The germanium–silicon complex (GeZr–SiZr) in monoclinic zirconium(IV) oxide (P2₁/c, No. 14) (charge +1, C1 symmetry, local vibrational mode: the 2nd highest of 3, mainly a stretch of O-Si) was studied in RPBE at r2SCAN's lattice (remark: its lab check passed, but had no case like this), where its harmonic wavenumber equals 855 cm-1.
The band of the Si-O stretch of OH bonded to Si (2 modes per cell) at the reacting site before the step O-Ru(EtCp)* + N2H4 → O-Ru(NHNH2)* + EtCpH (earlier: Ru(EtCp)(dmpd) binds at O-H and loses dmpd as Hdmpd; dmpd = 2,4-dimethylpentadienyl) on alpha-cristobalite SiO₂ (101) surface carrying 4.9 × 10¹⁴ single silanols/cm² (cell area 1.6 nm²) was studied in r2SCAN+rVV10 (remark: such values missed their lab check in r2SCAN+rVV10), where its harmonic wavenumber (intensity-weighted mean) equals 919 cm-1 and its harmonic wavenumber with D in place of H equals 923 cm-1.
Within PBEsol at r2SCAN's lattice, the yttrium–oxygen complex (Y_La–Oᵢ) in A-lanthanum sesquioxide (charge 0, at a 6-fold site of O, C1 symmetry, local vibrational mode: the only one, mainly a stretch of O-O) (remark: its lab check passed, but had no case like this) is found to have a harmonic wavenumber of 898 cm-1.
The band of the skeletal bend at W bonded to five F and three Ru (mixed with the Ru-F stretch of F bonded to Ru and W; the lower in wavenumber of 2 such; one mode per cell) at the reacting site after the step WF6 → WF5* + F* on bare Ru(0001) (1.0 nm² cell) was studied in rev-vdW-DF2 (remark: such values missed their lab check in r2SCAN+rVV10; the product may have lower forms), where its harmonic wavenumber equals 311 cm-1.
Within RPBE at r2SCAN's lattice, the copper–silicon complex (CuZn–SiZn) in wurtzite zinc monoxide (charge +1, C1 symmetry, local vibrational mode: the 3rd highest of 6) (remark: its lab check passed, but had no case like this) is found to have a harmonic wavenumber of 803 cm-1.
Within rev-vdW-DF2, the band of the Ge-H stretch of GeH bonded to three Si (one mode per cell) at the reacting site after the step NH3(g) → NH2* + H* (at neighbouring atoms of two dimers in one row (bare Ge and bare Ge)) on clean Si(001)-2×1 (2.4 nm² cell) (remark: the product may have lower forms) is found to have a harmonic wavenumber of 2013 cm-1.
The band of the antisymmetric Hf-O stretch of O bonded to two Al and Hf (mixed with the Al-O stretch of O bonded to two Al and Hf; one mode per cell) at the reacting site after the step O-H* + O-Hf(OH)3* → (O)2Hf(OH)2* + H2O (earlier: HfCl4 binds at O-H and loses Cl as HCl, then H2O replaces the grafted group's Cl with OH, releasing HCl (three times)) on hydroxyl-terminated α-Al₂O₃(0001) (15.3 μ-OH/nm²) (cell area 1.4 nm²) was studied in rev-vdW-DF2 (remark: such values missed their lab check in r2SCAN+rVV10; the product may have lower forms; less sure, as it couples to atoms that were held), where its harmonic wavenumber equals 726 cm-1.
The band of the antisymmetric Si-C stretch of CH3 bonded to Si (mixed with the rock of CH3 bonded to Si; 2 modes per cell) at the reacting site after the step N-H* + SiMe3(NMe2) → N-SiMe3* + HNMe2 on AlN(10-10) slab with a single H adsorbed on every top-layer N and a single NH₂ on every top-layer Al (cell area 0.9 nm²) was studied in rev-vdW-DF2 (remark: the product may have lower forms), where its harmonic wavenumber (intensity-weighted mean) equals 665 cm-1.